DFT results

We ran DFT-r2SCAN on the (11-21) surface of Mg3Pt3Au2B (P-62m) and found that its E$_{surf}$ is 1.16 J m⁻².
We ran r²SCAN+rVV10 on Si$_{5}$C$_{5}$H$_{2}$ (Cmc2$_{1}$, orthorhombic) and found that its cell volume per atom is 10.0 Å^3/atom.
We ran G₀W₀@r²SCAN on La5O2NS4 (C2/m) and found that its calculated E$_{g}$^QP (G₀W₀) is 2.39 eV.
When the (12-32) facet of Mg$_{15}$AlTe$_{8}$Se$_{8}$ (R3m, rhombohedral) is calculated with DFT-r2SCAN (remark: perhaps lowered by a distortion), the E$_{surf}$ is 0.56 J m⁻².